Cd7ZnS8 [#156], constrained to the Cd7ZnSe8 lattice by HSE06@PBE → calculated band-gap energy 1.77 eV
MnZnS2 [#8], biaxial ε∥ = -2%, (010) plane by DFT-r2SCAN → net magnetization 0.00 Bohr magnetons per atom
Sr6Gd2In4O15 [C2] by PBE+U → formation enthalpy -2.78 eV/atom
TiSiS4 [P-4m2] by PBE+D3(BJ) → bulk modulus B 30 GPa